Formula & Symmetry & Case & Theory & Result & experiment \\
\hline
HgAt2 & P42/nmc & - & r2SCAN+D3(BJ) & a-axis lattice constant 4.531 angstrom; lattice parameter c 12.79 angstrom & - \\
Ca2AlSi & - & (010) film, about 11 Å thick (on the ordered crystal's own axes) & GGA-PBEsol & a-axis lattice constant 4.098 angstrom; b-axis length 11.11 angstrom; mean NN distance 2.784 angstrom; thickness d from the bottommost to the topmost atom 9.080 angstrom & - \\
In$_{5}$P$_{2}$As$_{2}$Sb & Cm, #8 & - & r²SCAN & a-axis lattice constant 14.35 angstrom; b-axis length 4.322 angstrom; lattice parameter c 10.59 angstrom & - \\
WCo$_{3}$ & I4/mmm, #139 & - & GGA-PBEsol & a-axis lattice constant 3.550 angstrom; lattice parameter c 14.23 angstrom & - \\
orthorhombic SiS$_{2}$ & Ibam, #72 & silicon-site iridium, 1/16 substitution & r2SCAN+rVV10 & a-axis lattice constant 5.497 angstrom; b-axis length 9.541 angstrom; lattice parameter c 5.610 angstrom; mean dopant–neighbour distance over the 4 closest atoms 2.232 angstrom; change in average atomic volume 0.815 % & - \\
CaLa$_{2}$RuO$_{6}$ & P2$_{1}$/c, #14 & - & r²SCAN & a-axis lattice constant 5.692 angstrom; b-axis length 5.904 angstrom; lattice parameter c 9.856 angstrom & - \\
PdSeS & P3m1, #156 & sulfur-site phosphorus, 1/9 substitution & r2SCAN+D3(BJ) & a-axis lattice constant 3.655 angstrom; lattice parameter c 4.708 angstrom; mean dopant–neighbour distance over the 3 closest atoms 2.458 angstrom; change in average atomic volume -1.673 % & - \\
rock-salt HgS & - & - & r²SCAN & a-axis lattice constant 5.530 angstrom; density ρ 9.138 g cm⁻³; mean NN distance 2.765 angstrom; average distance from Hg to its 6 nearest neighbors 2.765 angstrom & HgS (red, hexagonal, P3121): density = 8.17 g/cm³ (298 K) \\
Zr6IrTe2 & P31m & W substituting for Zr (14-fold site), 1 in 18 & r²SCAN & a-axis lattice constant 7.743 angstrom; lattice parameter c 3.722 angstrom; mean dopant–neighbour distance over the 2 closest atoms 2.607 angstrom; change in average atomic volume -1.511 % & - \\
NaAuGe & Imm2, #44 & gold-site zinc, 1/8 substitution & r²SCAN & a-axis lattice constant 4.427 angstrom; b-axis length 7.186 angstrom; lattice parameter c 7.561 angstrom; mean dopant–neighbour distance over the 3 closest atoms 2.576 angstrom; change in average atomic volume -0.461 % & - \\
Ta2Co & I4/mcm & Ge substituting for Ta, 1 in 16 & r²SCAN & a-axis lattice constant 6.066 angstrom; lattice parameter c 4.954 angstrom; mean dopant–neighbour distance over the 15 closest atoms 2.966 angstrom; change in average atomic volume -0.679 % & - \\
Si$_{5}$C & Cm, #8 & - & r²SCAN & a-axis lattice constant 11.76 angstrom; b-axis length 3.582 angstrom; lattice parameter c 10.23 angstrom; lattice parameter β (conventional cell) 114.5 ° & - \\
Fr$_{2}$AsP$_{2}$ & Fmmm, #69 & - & r²SCAN & a-axis lattice constant 9.858 angstrom; b-axis length 10.40 angstrom; lattice parameter c 15.43 angstrom & - \\
Co$_{4}$Pt$_{3}$Pd & P4/mmm, #123 & platinum-site iridium (site 1 of 2), x_Ir = 8.33% & GGA-PBEsol & a-axis lattice constant 2.655 angstrom; lattice parameter c 14.61 angstrom; mean dopant–neighbour distance over the 12 closest atoms 2.605 angstrom; change in average atomic volume -0.078 % & - \\
LaH2I & P-3m1 & - & HSE06+D3 & a-axis lattice constant 4.087 angstrom; lattice parameter c 11.51 angstrom & - \\
Mg2YPd3 & P4/mmm & - & r²SCAN & a-axis lattice constant 3.328 angstrom; lattice parameter c 9.604 angstrom & - \\